r2SCAN run on Ge1 Hf2 Si3 V2 (space group Pm, No. 6), biaxially strained by +0.8% in the (001) plane finished: average volume per atom = 15 Å3/atom
LDA run on WMo3S8 (space group Imm2), -1.2% biaxial strain in the (010) plane finished: harmonic mean of the directional hole effective masses = 0.727 mₑ
MACE-MPA-0+D3(BJ) (machine-learned potential) run on Al4 S1 Se1 Te2 (space group P3m1, No. 156), with the lattice vectors of Ga4Te2SeS finished: G_Hill = 16.90 GPa, E_VRH = 42.90 GPa, elastic constant C11 = 70.09 GPa, elastic constant C12 = 25.66 GPa, elastic constant C13 = 17.08 GPa, elastic constant C33 = 36.36 GPa
r²SCAN+D3(BJ) run on defect stannite zinc indium selenide (remark: doubtful: it includes the strain energy of another functional's geometry) finished: relative energy vs. the I-4 polymorph = 0.51 meV/atom
MACE-MPA-0 (machine-learned potential) run on Sb2FeAlO6 (space group C2/m) finished: incompressibility = 103 GPa
LAK run on hafnium digermanide (space group Cmcm, No. 63) finished: electronic DOS in a window of about ±0.2 eV centered on the Fermi energy = 0.266 states/eV per atom
PBEsol run on BaFe2P2I2 (space group Immm), +1% uniaxial strain along [100] finished: largest local magnetic moment (spin contribution) = 1.210 μ_B, strain energy per atom = 0.450 meV/atom, uniaxial stress (+ tensile, − compressive) = 0.490 GPa
MACE-MPA-0+D3(BJ) (machine-learned potential) run on Cu2 Ga1 In1 O4 (space group P-3m1, No. 164) finished: lowest zone-centre optic mode frequency (negative when imaginary) = 42.01 cm⁻¹
PBEsol run on lithium nitrate (space group R-3c, No. 167) finished: εs = 7
PET-MAD-S 1.6 (machine-learned potential) run on C4 Nb1 Ta2 W1 (space group R3m, No. 160), [1-100]–[11-20] shear strain: +3% finished: strain energy per atom = 4.295 meV/atom, shear stress = 4.318 GPa
PBEsol run on Al6 As1 Sb5 (space group Pm, No. 6), +1.5% [100] uniaxial strain finished: longest Al–X distance (X = first-shell neighbor) = 2.720 Å, average strain perpendicular to the loading direction = -0.390 %
PBE run on Al1 In5 N3 Sb3 (space group Pm, No. 6) finished: average volume per atom = 25 Å3/atom
PET-MAD-S 1.6 (machine-learned potential) run on Al1 Ga1 Sb2 (space group Cm, No. 8), biaxially strained by +1.6% in the (001) plane finished: strain energy per atom = 4.187 meV/atom, mean in-plane stress (negative in compression) = 1.450 GPa
GFN1-xTB (tight binding) run on diamond-cubic germanium finished: G_Hill = 34.10 GPa, E_VRH = 87.93 GPa [experimental value: shear modulus 53.82 GPa (298 K, quasi-isotropic), Young's modulus 138 GPa]
PET-OMat-S (machine-learned potential) run on Ca2TiSnO6 (space group P4/mmm) finished: average volume per atom = 13 Å3/atom
r2SCAN run on PZT 50/50 (space group Pmm2, No. 25) finished: calculated direct gap Eg,dir = 3.040 eV